Relaxed structures from a DFT study of Al substituting for Hf at the (110) twin boundary in monoclinic HfO2

They can include metastable forms and reference structures, such as a clean host or a free molecule. Learned potentials proposed many of the starting structures, and made any amorphous part.

A periodic cell (AlHf107O216, charge -1), relaxed in r2SCAN:
324
Lattice="9.7484 7.2311 0 -6.1364 7.2311 0 0 0 32.7046" pbc="T T T"
O 3.392 4.49 0.001
O -2.23 8.024 0.006
O 3.053 8.037 0.009
O 8.344 8.03 0.002
Hf -3.879 6.636 0.103
Hf 1.399 6.652 0.104
Hf 6.685 6.653 0.098
O 1.214 1.088 0.334
O 0.367 8.345 0.363
O 5.654 8.345 0.36
O -0.101 6.244 1.707
O 5.189 6.235 1.724
O 7.826 6.263 1.742
O 4.361 13.456 1.715
Hf -0.399 0.77 1.823
O -2.745 6.296 1.776
O 2.538 6.285 1.77
Hf -1.254 7.998 1.838
Hf 4.045 7.999 1.837
O -0.213 2.857 1.933
O 2.375 3.171 1.915
O 1.529 10.41 1.899
O 6.832 10.408 1.888
Hf -1.34 4.551 2.049
O -1.072 10.084 2.019
O 4.217 10.089 2.027
Hf 3.925 4.551 2.067
Hf 3.09 11.8 2.051
O 1.193 1.01 3.226
O 5.633 8.255 3.248
O 0.334 8.249 3.257
Hf -3.951 6.508 3.469
Hf 1.327 6.503 3.46
Hf 6.625 6.501 3.459
O 8.31 7.776 3.621
Hf 0.46 10.268 3.625
Hf 5.762 10.272 3.619
Hf 1.31 3.017 3.701
O -2.281 7.845 3.671
O 3.022 7.825 3.658
O -2.525 4.725 3.835
O 5.382 4.75 3.799
O 0.108 4.784 3.761
O 1.917 11.976 3.846
O 4.546 11.999 3.801
O 2.766 4.723 3.865
O -0.264 2.567 4.983
O -0.963 9.807 5.303
O 1.702 9.845 5.277
O 4.344 9.828 5.304
O 6.96 9.847 5.292
O 2.446 2.611 5.403
Hf -1.259 4.288 5.523
O -3.83 6.839 5.471
O 1.455 6.829 5.46
O 6.735 6.858 5.453
Hf 3.172 11.602 5.535
Hf 3.966 4.322 5.562
Hf -2.189 8.131 5.715
Hf 3.118 8.133 5.687
Hf 8.432 8.179 5.656
O -1.192 6.325 5.934
O 4.07 6.348 5.95
O 3.24 13.625 5.944
O 0.483 4.42 6.743
O 5.717 4.572 6.777
O 4.869 11.853 6.782
Hf 0.511 10.005 7.037
Hf 5.79 10.066 7.033
Al 1.537 2.852 7.205
Hf 0.485 6.464 7.197
Hf 5.778 6.592 7.211
Hf -4.831 6.698 7.219
O 0.18 1.302 7.308
O -2.227 4.043 7.305
O 3.07 4.015 7.34
O 2.23 11.275 7.301
O -0.727 8.321 7.424
O 4.56 8.361 7.425
O 1.911 8.299 7.468
O 7.217 8.321 7.467
O -3.384 8.364 7.507
O -0.896 6.101 8.921
O 1.747 6.146 8.886
O 4.392 6.119 8.927
O -3.55 6.177 8.871
O 7.039 6.16 8.873
O 3.544 13.395 8.89
O 1.425 3.19 9.027
O 0.571 10.435 9.048
Hf -2.107 7.884 9.109
Hf 3.174 7.882 9.11
Hf 8.48 7.922 9.092
O 5.855 10.442 9.053
Hf 3.124 4.439 9.32
Hf -2.178 4.452 9.303
Hf 2.28 11.694 9.301
O -1.242 2.674 9.597
O -2.066 9.885 9.604
O 3.209 9.895 9.58
O 0.432 0.905 10.39
O -0.41 8.122 10.411
O 4.875 8.132 10.404
Hf 0.528 6.345 10.66
Hf -4.763 6.359 10.651
Hf 5.823 6.351 10.651
Hf 0.496 2.914 10.79
Hf -0.358 10.135 10.828
Hf 4.924 10.142 10.823
O -3.064 7.603 10.898
O 2.225 7.607 10.896
O 7.524 7.617 10.873
O 3.72 11.918 11.03
O -3.38 4.631 11.085
O 1.919 4.622 11.088
O -0.726 4.676 11.059
O 4.574 4.672 11.063
O 1.079 11.858 11.082
O -0.895 2.47 12.549
O 1.738 2.489 12.499
O 0.895 9.721 12.509
O 3.554 9.71 12.545
O 6.187 9.722 12.5
O -1.735 9.7 12.555
Hf -2.106 4.205 12.72
Hf 3.187 4.202 12.728
O -4.695 6.686 12.685
O 0.607 6.68 12.695
O 5.901 6.687 12.682
Hf 2.34 11.441 12.725
Hf -2.991 7.97 12.89
Hf 2.304 7.97 12.892
Hf 7.602 7.976 12.879
O -2.016 6.215 13.129
O 3.282 6.216 13.124
O 2.438 13.451 13.119
O 3.93 11.638 14.248
Hf 0.548 2.672 14.281
O -0.525 4.402 14.257
O 4.772 4.404 14.255
Hf -0.292 9.903 14.295
Hf 5.004 9.907 14.29
O -3.14 4.012 14.468
O 2.152 4.013 14.469
Hf -0.406 6.471 14.519
Hf 4.892 6.475 14.512
O 1.312 11.248 14.469
Hf 4.048 13.707 14.515
O -0.721 1.008 14.639
O -4.198 8.175 14.614
O -1.561 8.238 14.645
O 1.098 8.176 14.617
O 3.734 8.241 14.636
O 6.395 8.176 14.608
O -2.007 6.108 16.004
O 3.289 6.109 15.998
O 2.446 13.339 15.998
O -4.696 6.38 16.337
O 0.601 6.378 16.339
O 5.894 6.382 16.335
Hf -3.057 7.791 16.269
Hf 2.24 7.79 16.27
Hf 7.533 7.791 16.265
O 0.992 2.788 16.355
Hf -2.652 4.181 16.431
Hf 2.639 4.182 16.432
O 0.152 10.021 16.358
O 5.447 10.018 16.355
Hf 1.8 11.414 16.433
O -1.613 2.494 16.717
O -2.454 9.728 16.716
O 2.842 9.727 16.714
O -3.794 4.553 18.097
O -1.158 4.615 18.073
O 1.501 4.554 18.099
O 4.136 4.616 18.073
O 0.659 11.787 18.098
O 3.294 11.847 18.072
Hf -0.004 2.851 18.171
O -3.595 7.638 18.231
O 1.7 7.638 18.231
O 6.996 7.636 18.228
Hf -0.848 10.084 18.174
Hf 4.448 10.084 18.172
O -0.139 0.775 18.43
Hf -5.186 6.284 18.389
Hf 0.108 6.284 18.389
Hf 5.403 6.285 18.387
O -0.982 8.007 18.429
O 4.312 8.007 18.426
O -1.61 2.594 19.59
O -2.451 9.825 19.591
O 2.844 9.826 19.59
Hf -2.592 4.342 19.809
Hf 2.702 4.343 19.81
Hf 1.861 11.575 19.809
O 1.005 3.044 20.01
Hf -2.564 7.814 19.968
Hf 2.731 7.815 19.968
Hf 8.026 7.814 19.967
O 0.163 10.276 20.009
O 5.458 10.275 20.008
O -4.018 6.099 20.192
O -1.353 6.083 20.156
O 1.277 6.099 20.192
O 3.942 6.084 20.155
O 6.571 6.099 20.192
O 3.1 13.313 20.156
O -3.831 8.226 21.62
O 1.464 8.226 21.62
O 6.759 8.226 21.62
O -0.341 1.042 21.654
O -1.182 8.273 21.653
O 4.112 8.273 21.653
O -2.691 3.983 21.811
O 2.603 3.983 21.812
O 1.762 11.214 21.811
Hf -5.276 6.508 21.868
Hf 0.019 6.508 21.868
Hf 5.314 6.508 21.868
Hf 0.913 2.719 22.035
Hf 5.367 9.95 22.034
Hf 0.071 9.95 22.034
O -0.039 4.496 22.295
O 5.256 4.496 22.296
O 4.415 11.727 22.295
O -1.7 6.26 23.117
O 3.595 6.26 23.117
O 2.753 13.491 23.116
Hf -2.632 8.045 23.393
Hf 2.663 8.045 23.393
Hf 7.959 8.045 23.393
Hf -1.735 4.253 23.589
Hf 3.559 4.253 23.591
Hf 2.718 11.484 23.589
O -4.353 6.81 23.66
O 0.943 6.809 23.659
O 6.238 6.81 23.66
O -0.523 2.487 23.782
O 2.125 2.532 23.828
O -1.365 9.718 23.781
O 3.93 9.718 23.781
O 1.283 9.763 23.827
O 6.578 9.763 23.827
O -3.009 4.687 25.236
O 2.286 4.686 25.239
O 1.444 11.918 25.235
O -0.36 4.732 25.277
O 4.934 4.732 25.277
O 4.093 11.963 25.276
O -2.669 7.639 25.403
O 2.625 7.639 25.402
O 7.921 7.638 25.403
Hf 0.854 2.966 25.488
Hf 0.01 10.197 25.483
Hf 5.306 10.196 25.483
Hf -4.39 6.404 25.676
Hf 0.905 6.404 25.677
Hf 6.199 6.403 25.676
O 0.817 0.959 25.946
O -0.026 8.191 25.944
O 5.269 8.189 25.944
O -0.855 2.72 26.753
O -1.697 9.952 26.754
O 3.599 9.951 26.753
Hf -1.8 4.499 27.036
Hf 3.492 4.496 27.043
Hf 2.653 11.73 27.035
Hf -1.747 7.943 27.201
Hf 3.548 7.941 27.199
Hf 8.844 7.942 27.2
O 1.796 3.245 27.266
O 0.955 10.477 27.258
O 6.252 10.475 27.258
O -3.187 6.226 27.443
O -0.543 6.177 27.404
O 2.107 6.225 27.443
O 4.751 6.174 27.405
O 7.402 6.224 27.444
O 3.911 13.407 27.404
O 0.469 1.147 28.901
O -3.008 8.364 28.867
O -0.374 8.382 28.896
O 2.289 8.36 28.863
O 4.921 8.375 28.898
O 7.584 8.361 28.865
O -1.879 4.158 29.052
O 3.415 4.156 29.062
Hf -4.46 6.637 29.099
Hf 0.834 6.64 29.099
Hf 6.128 6.634 29.099
O 2.573 11.388 29.051
Hf 1.711 2.875 29.284
Hf 0.868 10.107 29.269
Hf 6.168 10.103 29.268
O 0.738 4.631 29.48
O 6.028 4.626 29.482
O 5.191 11.856 29.475
O -0.763 6.442 30.576
O 4.532 6.436 30.591
O 3.687 13.664 30.575
Hf -1.829 8.174 30.667
Hf 3.469 8.17 30.665
Hf 8.767 8.17 30.666
O -3.433 6.827 30.829
O 1.858 6.837 30.832
O 7.154 6.832 30.829
Hf -0.877 4.376 30.894
Hf 4.412 4.367 30.906
Hf 3.578 11.599 30.889
O 0.272 2.609 30.999
O 2.903 2.668 31.01
O -0.564 9.837 31
O 4.735 9.834 30.994
O 2.07 9.898 30.987
O 7.367 9.903 30.991
O 5.169 11.965 32.347
O 0.714 4.745 32.351
O 6.013 4.736 32.356
Hf 1.752 3.058 32.694
O -1.91 4.515 32.686
Hf 0.933 10.288 32.659
Hf 6.226 10.291 32.655
O 2.567 11.702 32.693

A periodic cell (AlHf107O216, charge -1), relaxed in r2SCAN:
324
Lattice="9.7484 7.2311 0 -6.1364 7.2311 0 0 0 32.7046" pbc="T T T"
O 3.457 4.444 -0.003
O -2.287 8.084 0.013
O 3.011 8.082 0.015
O 8.305 8.08 0.017
O 2.614 11.676 -0.003
Hf -3.926 6.673 0.082
Hf 1.371 6.671 0.084
Hf 6.666 6.671 0.088
O 0.322 8.355 0.349
O 1.162 1.123 0.355
O 5.616 8.354 0.355
O -0.125 6.224 1.708
O 5.171 6.223 1.714
O -2.785 6.286 1.736
O 2.512 6.288 1.739
O 7.804 6.286 1.745
O 4.328 13.453 1.717
Hf -0.442 0.756 1.841
Hf -1.28 7.991 1.834
Hf 4.014 7.986 1.837
O 2.296 3.219 1.883
O 6.749 10.446 1.883
O 1.453 10.451 1.884
O -0.323 2.827 2.097
Hf -1.394 4.559 2.057
Hf 3.901 4.559 2.071
O -1.162 10.06 2.096
O 4.131 10.056 2.104
Hf 3.057 11.787 2.062
O 1.168 1.016 3.228
O 0.329 8.247 3.224
O 5.623 8.242 3.234
Hf -3.991 6.493 3.461
Hf 1.304 6.492 3.462
Hf 6.596 6.487 3.473
Hf 1.262 3.029 3.625
Hf 0.419 10.258 3.633
Hf 5.721 10.252 3.628
O -2.294 7.783 3.658
O 3.008 7.776 3.667
O 8.297 7.776 3.67
O -2.582 4.741 3.844
O 0.048 4.763 3.798
O 5.345 4.761 3.804
O 4.507 11.984 3.808
O 2.712 4.742 3.853
O 1.875 11.972 3.852
O -0.125 2.559 5.29
O 2.53 2.61 5.265
O -0.961 9.787 5.294
O 1.693 9.832 5.267
O 4.341 9.776 5.322
O 6.983 9.835 5.271
Hf -1.328 4.327 5.525
O 6.674 6.845 5.479
O -3.912 6.855 5.457
O 1.378 6.858 5.454
Hf 3.137 11.552 5.529
Hf 3.953 4.317 5.562
Hf -2.216 8.118 5.692
Hf 3.076 8.103 5.701
Hf 8.375 8.111 5.701
O -1.277 6.34 5.942
O 3.187 13.562 5.949
O 4.018 6.327 5.962
O 0.378 4.577 6.75
O 5.691 4.557 6.756
O 4.852 11.798 6.773
Hf 1.325 2.792 7.033
Hf 0.491 10.01 7.049
Hf 5.782 10 7.052
Hf -4.861 6.581 7.242
Hf 0.42 6.579 7.243
O -2.259 4.027 7.304
O 3.023 4.042 7.326
Hf 5.717 6.541 7.261
O 2.205 11.252 7.299
O 0.057 1.112 7.425
O -0.791 8.361 7.432
O -3.434 8.316 7.466
O 1.863 8.285 7.482
O 4.517 8.299 7.463
O 7.159 8.302 7.479
O 1.697 6.099 8.846
O -0.96 6.141 8.929
O 6.981 6.142 8.886
O -3.598 6.163 8.885
O 3.501 13.332 8.928
O 1.38 3.215 9.013
O 4.269 5.929 9.045
O 0.54 10.418 9.048
Al 2.912 4.379 9.148
Hf 3.143 7.765 9.133
Hf 8.419 7.871 9.141
O 5.832 10.418 9.051
Hf -2.172 7.998 9.155
Hf -2.199 4.457 9.316
Hf 2.27 11.628 9.319
O -1.268 2.659 9.575
O 3.192 9.841 9.57
O -2.171 10.043 9.609
O 0.378 0.883 10.404
O -0.496 8.137 10.42
O 4.82 8.069 10.41
Hf 0.501 6.331 10.638
Hf -4.806 6.329 10.665
Hf 5.765 6.283 10.697
Hf 0.483 2.909 10.79
Hf 4.889 10.092 10.818
Hf -0.429 10.174 10.829
O 2.003 4.621 10.949
O -3.143 7.634 10.893
O 2.142 7.624 10.882
O 7.461 7.606 10.899
O -0.724 4.655 11.049
O 3.717 11.865 11.049
O -3.39 4.617 11.075
O 1.101 11.847 11.061
O 4.713 4.664 11.37
O 1.682 2.509 12.488
O 0.838 9.737 12.518
O 6.144 9.718 12.507
O -0.934 2.482 12.554
O -1.796 9.679 12.591
O 3.514 9.696 12.552
Hf -2.149 4.195 12.728
Hf 3.139 4.214 12.652
O -4.709 6.636 12.695
O 0.594 6.616 12.682
O 5.888 6.685 12.731
Hf 2.298 11.422 12.734
Hf -3.014 7.959 12.892
Hf 2.265 7.954 12.883
Hf 7.573 7.962 12.893
O -2.02 6.214 13.095
O 3.257 6.222 13.125
O 2.429 13.438 13.103
Hf 0.523 2.68 14.286
O -0.618 4.378 14.336
Hf -0.348 9.912 14.304
Hf 4.971 9.894 14.302
O 3.841 11.603 14.329
O 2.071 4.063 14.437
O 4.659 4.373 14.421
O -3.219 4.055 14.453
Hf -0.433 6.464 14.515
Hf 4.848 6.461 14.53
O 1.225 11.289 14.464
Hf 4.016 13.695 14.516
O -0.739 0.996 14.627
O -4.225 8.177 14.582
O -1.586 8.218 14.645
O 1.059 8.167 14.575
O 3.7 8.237 14.637
O 6.372 8.199 14.609
O -2.055 6.119 15.989
O 3.235 6.144 16.017
O 2.407 13.35 15.992
Hf -3.087 7.811 16.248
Hf 2.192 7.827 16.249
O -4.741 6.427 16.343
O 0.543 6.439 16.347
Hf 7.512 7.811 16.254
O 1.06 2.74 16.352
Hf -2.618 4.175 16.396
Hf 2.699 4.173 16.361
O 5.853 6.434 16.35
O 0.226 9.946 16.37
O 5.497 9.989 16.364
Hf 1.837 11.403 16.4
O -1.561 2.495 16.7
O -2.399 9.718 16.705
O 2.894 9.728 16.708
O 1.547 4.563 18.046
O -3.755 4.565 18.069
O -1.122 4.626 18.056
O 4.179 4.622 18.057
O 0.696 11.791 18.064
O 3.328 11.86 18.062
Hf 0.039 2.864 18.15
O -3.544 7.626 18.225
O 1.747 7.635 18.228
O 7.045 7.631 18.228
Hf -0.808 10.087 18.162
Hf 4.485 10.095 18.167
Hf -5.155 6.292 18.392
Hf 0.143 6.289 18.39
Hf 5.432 6.293 18.391
O -0.081 0.795 18.466
O -0.923 8.021 18.48
O 4.375 8.03 18.482
O -1.578 2.605 19.574
O -2.424 9.832 19.576
O 2.871 9.838 19.58
Hf -2.554 4.356 19.787
Hf 2.739 4.357 19.772
Hf 1.895 11.591 19.788
O 1.035 3.076 19.995
Hf -2.52 7.823 19.957
Hf 2.774 7.826 19.957
Hf 8.07 7.829 19.957
O 0.193 10.305 20.004
O 5.489 10.306 20.006
O -3.974 6.102 20.194
O -1.311 6.08 20.16
O 1.322 6.098 20.19
O 3.982 6.084 20.155
O 6.615 6.101 20.192
O 3.142 13.318 20.158
O -3.794 8.238 21.613
O 1.501 8.237 21.613
O 6.797 8.238 21.613
O -0.301 1.057 21.651
O -1.143 8.286 21.652
O 4.152 8.287 21.653
O -2.641 3.985 21.798
O 2.655 3.986 21.791
O 1.811 11.219 21.798
Hf -5.234 6.521 21.857
Hf 0.061 6.519 21.856
Hf 5.355 6.52 21.856
Hf 0.958 2.735 22.014
Hf 0.114 9.963 22.02
Hf 5.409 9.964 22.021
O 0.011 4.511 22.303
O 5.305 4.511 22.304
O 4.463 11.743 22.304
O -1.66 6.272 23.112
O 3.632 6.272 23.11
O 2.792 13.504 23.112
Hf -2.591 8.058 23.38
Hf 2.704 8.059 23.38
Hf 7.999 8.06 23.381
Hf -1.696 4.266 23.573
Hf 3.596 4.266 23.569
Hf 2.757 11.498 23.573
O -4.312 6.824 23.654
O 0.983 6.824 23.654
O 6.277 6.825 23.653
O -0.484 2.5 23.78
O 2.164 2.546 23.817
O -1.326 9.73 23.779
O 3.969 9.731 23.781
O 1.323 9.776 23.82
O 6.618 9.776 23.821
O -2.97 4.7 25.229
O 2.325 4.699 25.228
O 1.483 11.931 25.229
O -0.322 4.745 25.275
O 4.973 4.745 25.274
O 4.132 11.976 25.276
O -2.629 7.653 25.397
O 2.667 7.652 25.396
O 7.961 7.652 25.397
Hf 0.891 2.978 25.465
Hf 0.049 10.21 25.467
Hf 5.344 10.21 25.468
Hf -4.35 6.418 25.663
Hf 0.945 6.418 25.663
Hf 6.239 6.418 25.663
O 0.856 0.972 25.94
O 0.015 8.203 25.941
O 5.309 8.203 25.941
O -0.807 2.735 26.76
O -1.648 9.966 26.76
O 3.646 9.967 26.761
Hf -1.758 4.513 27.022
Hf 3.537 4.513 27.021
Hf 2.695 11.744 27.023
O 1.846 3.249 27.244
Hf -1.706 7.955 27.188
Hf 3.589 7.955 27.189
Hf 8.884 7.955 27.188
O 1.004 10.481 27.245
O 6.299 10.481 27.246
O -3.15 6.237 27.437
O -0.504 6.189 27.403
O 2.145 6.237 27.436
O 4.791 6.19 27.403
O 7.44 6.237 27.436
O 3.949 13.421 27.404
O 0.508 1.148 28.901
O -2.964 8.363 28.863
O -0.334 8.38 28.901
O 2.331 8.364 28.864
O 4.961 8.381 28.901
O 7.626 8.363 28.864
O -1.849 4.186 29.047
O 3.446 4.186 29.046
O 2.604 11.418 29.048
Hf -4.418 6.648 29.088
Hf 0.877 6.648 29.088
Hf 6.172 6.648 29.089
Hf 1.748 2.888 29.246
Hf 0.906 10.12 29.248
Hf 6.201 10.119 29.247
O 0.765 4.637 29.466
O 6.06 4.638 29.467
O 5.218 11.868 29.468
O -0.707 6.455 30.626
O 4.587 6.456 30.625
O 3.748 13.687 30.629
Hf -1.795 8.179 30.667
Hf 3.499 8.178 30.668
Hf 8.794 8.178 30.669
O -3.388 6.826 30.826
O 1.906 6.826 30.826
O 7.2 6.828 30.828
Hf -0.839 4.379 30.883
Hf 4.454 4.38 30.886
Hf 3.614 11.61 30.885
O 0.314 2.615 30.984
O 2.949 2.678 30.958
O -0.528 9.848 30.984
O 4.767 9.847 30.985
O 2.108 9.909 30.96
O 7.403 9.907 30.959
O 0.767 4.735 32.341
O 6.062 4.738 32.34
O 5.219 11.967 32.343
Hf 1.81 3.05 32.625
Hf 0.965 10.282 32.626
Hf 6.261 10.28 32.624
O -1.839 4.442 32.698

A periodic cell (AlHf107O216, charge -1), relaxed in r2SCAN:
324
Lattice="9.7484 7.2311 0 -6.1364 7.2311 0 0 0 32.7046" pbc="T T T"
O 3.387 4.516 -0.003
O -2.244 8.034 0.01
O 3.049 8.03 0.032
O 8.331 8.056 0.01
Hf 1.402 6.643 0.147
Hf -3.901 6.653 0.102
Hf 6.676 6.664 0.102
O 1.197 1.112 0.355
O 0.361 8.338 0.372
O 5.638 8.345 0.375
O -0.108 6.231 1.747
O 5.183 6.233 1.733
O 4.346 13.465 1.72
Hf -0.413 0.768 1.83
O -2.764 6.285 1.76
O 2.518 6.297 1.821
O 7.825 6.291 1.75
Hf -1.249 7.991 1.839
O 2.367 3.18 1.892
Hf 4.017 7.986 1.874
O 1.52 10.414 1.894
O 6.809 10.413 1.893
O -0.242 2.852 2.027
O -1.094 10.081 2.034
Hf -1.361 4.562 2.053
Hf 3.919 4.568 2.064
O 4.187 10.069 2.065
Hf 3.09 11.794 2.053
O 1.185 1.014 3.246
O 0.336 8.25 3.267
O 5.619 8.24 3.262
Hf -3.958 6.5 3.473
Hf 6.629 6.499 3.465
Hf 1.319 3.028 3.63
Hf 1.319 6.519 3.602
O 8.308 7.826 3.642
Hf 0.47 10.263 3.628
Hf 5.756 10.256 3.63
O -2.257 7.793 3.662
O 2.993 7.804 3.711
O -2.534 4.739 3.84
O 0.094 4.743 3.811
O 5.386 4.749 3.8
O 1.921 11.994 3.831
O 4.551 11.985 3.795
O 2.754 4.741 3.86
O 1.732 9.878 5.247
O -0.071 2.564 5.296
O 2.578 2.606 5.261
O -0.912 9.781 5.314
O 4.372 9.803 5.321
O 7.021 9.834 5.262
Hf -1.279 4.325 5.526
Hf 4.024 4.32 5.532
O -3.822 6.834 5.465
O 6.759 6.829 5.459
Hf 3.166 11.564 5.53
O 1.38 6.875 5.63
Hf -2.112 8.086 5.7
Hf 8.429 8.122 5.682
Hf 3.107 8.11 5.753
O 4.093 6.335 5.93
O 3.274 13.596 5.898
O -1.192 6.31 5.965
O 5.717 4.55 6.781
O 0.415 4.584 6.783
O 4.882 11.81 6.778
Hf 1.361 2.82 7.018
Hf 0.548 9.955 7.04
Hf 5.818 10.014 7.032
Al 0.322 6.396 7.175
Hf -4.807 6.592 7.219
Hf 5.783 6.551 7.22
O -2.222 4.014 7.301
O 3.068 4.037 7.291
O 2.212 11.359 7.295
O 0.123 1.123 7.428
O -0.622 8.235 7.427
O 4.616 8.315 7.434
O -3.342 8.315 7.454
O 7.232 8.303 7.459
O 2.081 8.592 7.484
O 1.657 6.269 8.707
O -0.899 6.076 8.864
O 4.367 6.108 8.921
O -3.546 6.156 8.869
O 7.025 6.168 8.895
O 3.551 13.351 8.921
O 1.399 3.2 9.037
O 0.562 10.441 9.048
O 5.85 10.427 9.045
Hf -2.075 7.866 9.079
Hf 3.148 7.896 9.072
Hf 8.471 7.878 9.12
Hf -2.176 4.444 9.302
Hf 3.108 4.452 9.28
Hf 2.269 11.678 9.306
O -2.075 9.902 9.54
O -1.247 2.652 9.58
O 3.205 9.907 9.613
O 0.414 0.897 10.41
O -0.438 8.125 10.403
O 4.857 8.126 10.409
Hf 0.523 6.35 10.554
Hf -4.767 6.349 10.652
Hf 5.797 6.355 10.661
Hf 0.464 2.913 10.811
Hf -0.379 10.144 10.811
Hf 4.915 10.134 10.823
O -3.07 7.608 10.872
O 2.207 7.585 10.857
O 7.502 7.613 10.896
O -0.74 4.676 11.035
O 1.909 4.651 11.036
O 4.551 4.668 11.05
O -3.386 4.623 11.079
O 1.061 11.86 11.086
O 3.719 11.916 11.064
O -0.908 2.473 12.543
O 1.722 2.511 12.486
O -1.756 9.709 12.538
O 0.876 9.721 12.493
O 3.538 9.702 12.548
O 6.174 9.72 12.507
Hf -2.123 4.205 12.717
Hf 3.167 4.213 12.707
O -4.699 6.685 12.681
O 0.588 6.676 12.65
O 5.887 6.678 12.693
Hf 2.329 11.436 12.716
Hf -2.996 7.97 12.867
Hf 2.275 7.954 12.853
Hf 7.586 7.971 12.888
O -2.029 6.215 13.117
O 3.27 6.217 13.111
O 2.428 13.449 13.123
Hf 0.541 2.675 14.283
O -0.539 4.401 14.254
O 4.747 4.4 14.255
Hf -0.305 9.905 14.281
Hf 4.986 9.902 14.29
O 3.912 11.633 14.264
O -3.156 4.015 14.464
O 2.138 4.02 14.46
Hf -0.409 6.475 14.483
Hf 4.873 6.475 14.514
O 1.294 11.248 14.463
Hf 4.037 13.706 14.507
O -0.731 1.01 14.635
O -4.206 8.182 14.593
O -1.571 8.238 14.623
O 1.084 8.171 14.587
O 3.718 8.236 14.633
O 6.379 8.176 14.609
O -2.02 6.109 15.986
O 3.27 6.109 15.992
O 2.432 13.341 15.994
Hf -3.065 7.792 16.249
Hf 2.222 7.795 16.246
O -4.712 6.397 16.332
O 0.579 6.397 16.327
O 5.876 6.391 16.338
Hf 7.522 7.794 16.26
O 0.998 2.781 16.351
Hf -2.649 4.181 16.421
Hf 2.645 4.176 16.419
O 0.16 10.004 16.352
O 5.452 10.012 16.357
Hf 1.804 11.408 16.421
O -1.607 2.494 16.714
O -2.446 9.723 16.708
O 2.847 9.723 16.711
O -3.791 4.557 18.088
O -1.156 4.62 18.067
O 1.504 4.554 18.086
O 4.138 4.619 18.067
O 0.663 11.784 18.087
O 3.298 11.851 18.068
Hf -0.002 2.856 18.167
O -3.573 7.624 18.22
O 1.722 7.623 18.219
O 7.013 7.626 18.227
Hf -0.843 10.086 18.166
Hf 4.451 10.086 18.169
O -0.121 0.783 18.444
Hf -5.18 6.287 18.385
Hf 0.115 6.288 18.378
Hf 5.408 6.285 18.389
O -0.96 8.015 18.447
O 4.336 8.014 18.452
O -1.61 2.596 19.584
O -2.452 9.827 19.581
O 2.841 9.826 19.583
Hf -2.588 4.348 19.803
Hf 2.705 4.347 19.802
Hf 1.865 11.578 19.803
O 1.005 3.055 20.008
Hf -2.556 7.816 19.963
Hf 2.738 7.815 19.963
Hf 8.035 7.817 19.966
O 0.162 10.287 20.009
O 5.458 10.288 20.009
O -4.011 6.102 20.191
O -1.347 6.082 20.157
O 1.284 6.101 20.189
O 3.949 6.08 20.157
O 6.579 6.099 20.193
O 3.108 13.314 20.157
O -3.825 8.229 21.618
O 1.469 8.228 21.619
O 6.764 8.228 21.618
O -0.335 1.046 21.654
O -1.177 8.277 21.653
O 4.118 8.276 21.654
O -2.68 3.981 21.808
O 2.615 3.981 21.807
O 1.774 11.212 21.808
Hf -5.269 6.511 21.865
Hf 0.026 6.512 21.864
Hf 5.32 6.511 21.866
Hf 0.921 2.723 22.03
Hf 0.079 9.953 22.03
Hf 5.373 9.953 22.03
O -0.028 4.501 22.301
O 5.267 4.501 22.302
O 4.426 11.732 22.302
O -1.695 6.262 23.115
O 3.6 6.262 23.116
O 2.758 13.494 23.115
Hf -2.625 8.048 23.391
Hf 2.669 8.047 23.392
Hf 7.965 8.049 23.391
Hf -1.729 4.257 23.586
Hf 3.565 4.256 23.586
Hf 2.724 11.487 23.586
O -4.347 6.815 23.66
O 0.947 6.815 23.661
O 6.242 6.815 23.66
O -0.516 2.49 23.783
O 2.131 2.536 23.827
O -1.358 9.721 23.783
O 3.936 9.72 23.783
O 1.289 9.766 23.828
O 6.585 9.766 23.827
O -3.003 4.69 25.236
O 2.292 4.689 25.238
O 1.45 11.92 25.238
O -0.354 4.736 25.279
O 4.94 4.735 25.279
O 4.099 11.966 25.279
O -2.66 7.64 25.403
O 2.634 7.64 25.405
O 7.929 7.64 25.403
Hf 0.858 2.969 25.482
Hf 0.016 10.2 25.482
Hf 5.31 10.199 25.481
Hf -4.382 6.407 25.674
Hf 0.912 6.408 25.677
Hf 6.206 6.407 25.674
O 0.825 0.963 25.949
O -0.018 8.195 25.949
O 5.277 8.193 25.949
O -0.848 2.723 26.754
O -1.69 9.955 26.756
O 3.605 9.954 26.758
Hf -1.792 4.503 27.034
Hf 3.501 4.502 27.037
Hf 2.659 11.732 27.036
Hf -1.738 7.945 27.201
Hf 3.554 7.944 27.204
Hf 8.85 7.945 27.198
O 1.802 3.249 27.262
O 0.962 10.479 27.262
O 6.257 10.48 27.258
O -3.181 6.229 27.446
O -0.535 6.179 27.409
O 2.114 6.229 27.448
O 4.758 6.178 27.409
O 7.408 6.227 27.445
O 3.917 13.409 27.408
O 0.474 1.149 28.903
O -3 8.365 28.87
O -0.366 8.383 28.904
O 2.296 8.357 28.876
O 4.927 8.378 28.903
O 7.59 8.361 28.866
O -1.871 4.158 29.05
O 3.424 4.161 29.057
Hf -4.455 6.64 29.098
Hf 0.844 6.643 29.11
Hf 6.135 6.64 29.098
O 2.58 11.391 29.056
Hf 1.72 2.878 29.27
Hf 0.876 10.109 29.271
Hf 6.169 10.107 29.265
O 0.748 4.632 29.489
O 6.037 4.631 29.489
O 5.198 11.861 29.485
O -0.77 6.436 30.574
O 4.536 6.44 30.596
O 3.694 13.67 30.593
Hf -1.822 8.172 30.67
Hf 3.466 8.167 30.686
Hf 8.768 8.173 30.667
O -3.435 6.837 30.834
O 7.155 6.839 30.835
Hf -0.874 4.374 30.892
Hf 4.421 4.375 30.902
O 1.849 6.842 30.857
Hf 3.583 11.601 30.896
O 0.285 2.609 30.999
O 2.918 2.679 30.998
O -0.559 9.839 31.006
O 4.737 9.835 31.001
O 2.075 9.9 30.994
O 7.371 9.904 30.984
O 0.712 4.742 32.365
O 6.013 4.74 32.363
O 5.177 11.964 32.362
Hf 1.767 3.063 32.657
O -1.891 4.483 32.696
Hf 0.929 10.287 32.658
Hf 6.232 10.281 32.652
O 2.565 11.709 32.698
